Compound & Case & Method & Remark & Result \\
\hline
Cl/Cu(111) at a coverage of 6.1 atoms/nm² & recoil ejection of CuCl from the surface, CuCl incl. shared ligands, outward surface-normal recoil of 6.766 eV (one trajectory), 9 Cu-Cu and 2 Cl-Cu surface bonds, Cu 1.86 Å below the top atom, 0.66 nm² cell, 0 K & r2SCAN molecular dynamics & - & rise of the CuCl (at 15.18 fs) 0.54 Å; rise of the CuCl (at 30.37 fs) 1.05 Å; rise of the CuCl (at 45.85 fs) 1.53 Å; rise of the CuCl (at 62.72 fs) 2.01 Å; rise of the CuCl (at 81.31 fs) 2.50 Å; rise of the CuCl (at 103.49 fs) 3.05 Å \\
a shorted capacitor of polar (Pca21) Hf0.5Zr0.5O2 (111) between Pt(111) electrodes & 10 cation planes thick, ordered alloy, fcc Pt strained to fit the film, abrupt single-domain model, polarization counted from cubic fluorite & RPBE on r2SCAN+rVV10 geometries & the same calculation in HSE06 missed its lab check; an electrode reconstructed & electron barrier (interface that the polarization points away from) 2.19 eV; electron barrier (interface that the polarization points toward) 2.16 eV; hole barrier (interface that the polarization points away from) 1.95 eV; hole barrier (interface that the polarization points toward) 1.97 eV \\
overlayer of NH2 on Al-terminated NiAl(100) & periodic surface cell of 1.0 square nanometres & rev-vdW-DF2 & at best metastable in rev-vdW-DF2; a forced packing, past saturation & work function (14.1 per nm²) 2.50 eV; mean Bader charge per adsorbate (14.1 per nm²) -0.85 e \\
(0001) surface of β-Si3N4 covered with 6.0 F/nm² and 6.0 NH/nm² & etch step (*N)SiF3 + Cl(g) → *N• + SiClF3(g) (Cl• breaking the last Si-N back bond, from the Si side; once the site has reacted with 2 HF), in-plane supercell area: 1.50 nm2 & r2SCAN+rVV10 & this method missed its lab check on barriers; semilocal DFT tends to lower or remove radicals' barriers; without the halogen atom's spin-orbit coupling & transition-state energy (relative to the separated reactants) 0.01 eV \\